Calculated properties

Crystal & Theory & log₁₀ of the valence-band hole concentration in cm⁻³ & Acceptor ionisation energy [eV] & Base-10 logarithm of the compensating charge per cubic centimeter & Chemical potential excess over saturation [eV] \\
\hline
GaAs doped with beryllium (10^19.85 cm⁻³) and tellurium (10^18.8 cm⁻³) and annealed at 475 °C following growth at 1000 °C in 10^−1 bar of hydrogen with anion share 0.65 & VASP (PBEsol) & 19.81 & 0.0202 & 18.57 & -0.448 \\